| crystal | space group | case | method | density of electronic states g(E) within roughly 0.2 eV on either side of the Fermi level [states/eV per atom] |
|---|---|---|---|---|
| cubic Cu$_{2}$YLa | Fm$\bar{3}$m, #225 | (110) surface plane, 12.4 Å thick film | DFT-r2SCAN | 0.818 |
| tetragonal AlZn$_{3}$Ca | I4mm, #107 | (100) surface plane, 4.2 Å thick film | DFT-r2SCAN | 0.515 |